Computed values

When AlGa5Mg6 (Immm) is calculated with r2SCAN meta-GGA, the mean Bader charge (Mg) is 1.52 e, the mean Bader charge (Ga) is -1.63 e and the mean Bader charge (Al) is -0.93 e. When Ra2Zn2Sb2O (P63/mmc) is calculated with r2SCAN+rVV10, the mean Bader charge (Ra) is 1.40 e, the mean Bader charge (Zn) is 0.46 e, the mean Bader charge (Sb) is -1.17 e and the mean Bader charge (O) is -1.38 e. When Ca3IrN3 (Cmcm) is calculated with r2SCAN meta-GGA, the mean Bader charge (Ca) is 1.43 e, the mean Bader charge (Ir) is 0.28 e and the mean Bader charge (N) is -1.53 e. We ran r2SCAN meta-GGA on calcium monosilicide (CaSi) (P212121) and found that its mean Bader charge (Ca) is 1.33 e and its mean Bader charge (Si) is -1.33 e. We ran r2SCAN meta-GGA on RhSc2Si2 (P4/mbm) and found that its mean Bader charge (Sc) is 1.52 e, its mean Bader charge (Rh) is -1.33 e and its mean Bader charge (Si) is -0.85 e. We ran r2SCAN meta-GGA on NiSnTe (Pmn21) and found that its mean Bader charge (Ni) is -0.24 e, its mean Bader charge (Sn) is 0.49 e and its mean Bader charge (Te) is -0.25 e. We ran r2SCAN meta-GGA on InPd (C2/m) and found that its mean Bader charge (Pd) is -0.59 e and its mean Bader charge (In) is 0.59 e. When BiSrBa2O6 (P21/c) is calculated with r2SCAN meta-GGA, the mean Bader charge (Ba) is 1.59 e, the mean Bader charge (Sr) is 1.60 e, the mean Bader charge (Bi) is 2.59 e and the mean Bader charge (O) is -1.23 e. When chalcopyrite SnMgAs2 (I-42d) is calculated with r2SCAN+rVV10, the mean Bader charge (Mg) is 1.59 e, the mean Bader charge (Sn) is 0.85 e and the mean Bader charge (As) is -1.22 e. We ran r2SCAN+rVV10 on La6Ge2Te3S (C2/m) and found that its mean Bader charge (La) is 1.56 e, its mean Bader charge (Ge) is -1.91 e, its mean Bader charge (Te) is -1.34 e and its mean Bader charge (S) is -1.52 e. When Rh3LaBAs (Cmcm) is calculated with r2SCAN meta-GGA, the mean Bader charge (La) is 1.61 e, the mean Bader charge (Rh) is -0.49 e, the mean Bader charge (B) is 0.13 e and the mean Bader charge (As) is -0.28 e. When MnCa2SrCl8 (P2/m) is calculated with r2SCAN+U+rVV10, the mean Bader charge (Sr) is 1.64 e, the mean Bader charge (Ca) is 1.61 e, the mean Bader charge (Mn) is 1.48 e and the mean Bader charge (Cl) is -0.79 e. When C5H5CuN3O6 (C2/c) is calculated with r2SCAN+rVV10, the mean Bader charge (Cu) is 1.21 e, the mean Bader charge (C) is 0.83 e, the mean Bader charge (O) is -0.89 e, the mean Bader charge (N) is -0.57 e and the mean Bader charge (H) is 0.35 e. When Rh15La5B4 (P4/mmm) is calculated with r2SCAN meta-GGA, the mean Bader charge (La) is 1.46 e, the mean Bader charge (Rh) is -0.46 e and the mean Bader charge (B) is -0.11 e. We ran r2SCAN meta-GGA on Zn3Pd2Ce (P6/mmm) and found that its mean Bader charge (Ce) is 1.50 e, its mean Bader charge (Pd) is -0.78 e and its mean Bader charge (Zn) is 0.02 e. When K2UB2O7 (C2/c) is calculated with r2SCAN meta-GGA, the mean Bader charge (K) is 0.88 e, the mean Bader charge (U) is 3.07 e, the mean Bader charge (B) is 2.42 e and the mean Bader charge (O) is -1.38 e. We ran r2SCAN meta-GGA on Al3AuBa (Cmcm) and found that its mean Bader charge (Ba) is 1.19 e, its mean Bader charge (Au) is -2.36 e and its mean Bader charge (Al) is 0.39 e. When Ba3Zn3Al (C2/m) is calculated with r2SCAN meta-GGA, the mean Bader charge (Ba) is 1.05 e, the mean Bader charge (Zn) is -1.00 e and the mean Bader charge (Al) is -0.14 e. We ran r2SCAN meta-GGA on Sr2RhInN (P4/mmm) and found that its mean Bader charge (Sr) is 1.32 e, its mean Bader charge (Rh) is -0.31 e, its mean Bader charge (In) is -1.03 e and its mean Bader charge (N) is -1.30 e. When Cd3(CO3)(SeO3)(OH)2 (Pnma) is calculated with r2SCAN+rVV10, the mean Bader charge (Cd) is 1.40 e, the mean Bader charge (H) is 0.57 e, the mean Bader charge (C) is 2.34 e, the mean Bader charge (Se) is 2.05 e and the mean Bader charge (O) is -1.21 e. When Al2InSc8 (Immm) is calculated with r2SCAN meta-GGA, the mean Bader charge (Sc) is 1.02 e, the mean Bader charge (In) is -2.68 e and the mean Bader charge (Al) is -2.73 e. When ZnMgSeS (P3m1) is calculated with r2SCAN meta-GGA, the mean Bader charge (Mg) is 1.67 e, the mean Bader charge (Zn) is 0.87 e, the mean Bader charge (Se) is -1.05 e and the mean Bader charge (S) is -1.50 e. We ran r2SCAN meta-GGA on RhIr2Zn8 (Immm) and found that its mean Bader charge (Rh) is -0.71 e, its mean Bader charge (Ir) is -1.10 e and its mean Bader charge (Zn) is 0.36 e. We ran r2SCAN meta-GGA on ScIr5 (Cmmm) and found that its mean Bader charge (Sc) is 1.64 e and its mean Bader charge (Ir) is -0.33 e. We ran r2SCAN meta-GGA on Ag3SbS4 (I-42m) and found that its mean Bader charge (Ag) is 0.45 e, its mean Bader charge (Sb) is 1.60 e and its mean Bader charge (S) is -0.74 e. When Ni2CoHf (P4/mmm) is calculated with r2SCAN meta-GGA, the mean Bader charge (Hf) is 1.56 e, the mean Bader charge (Co) is -0.45 e and the mean Bader charge (Ni) is -0.55 e. We ran r2SCAN meta-GGA on Ni3Co4 (P63/m) and found that its mean Bader charge (Co) is 0.08 e and its mean Bader charge (Ni) is -0.11 e. We ran r2SCAN meta-GGA on Sc3As (I-4) and found that its mean Bader charge (Sc) is 0.77 e and its mean Bader charge (As) is -2.30 e. When RbLiScF5 (C2/c) is calculated with r2SCAN meta-GGA, the mean Bader charge (Rb) is 0.91 e, the mean Bader charge (Li) is 0.92 e, the mean Bader charge (Sc) is 2.25 e and the mean Bader charge (F) is -0.82 e. We ran r2SCAN+rVV10 on BaNdAgTe2Se (Cmcm) and found that its mean Bader charge (Ag) is 0.07 e, its mean Bader charge (Ba) is 1.43 e, its mean Bader charge (Nd) is 1.80 e, its mean Bader charge (Te) is -1.09 e and its mean Bader charge (Se) is -1.13 e. We ran r2SCAN+U on PtCuY2Ba2O8 (Pnma) and found that its mean Bader charge (Ba) is 1.58 e, its mean Bader charge (Y) is 2.19 e, its mean Bader charge (Cu) is 1.17 e, its mean Bader charge (Pt) is 1.49 e and its mean Bader charge (O) is -1.28 e. When Ba3CaS4 (P4/mmm) is calculated with r2SCAN+rVV10, the mean Bader charge (Ba) is 1.45 e, the mean Bader charge (Ca) is 1.57 e and the mean Bader charge (S) is -1.48 e.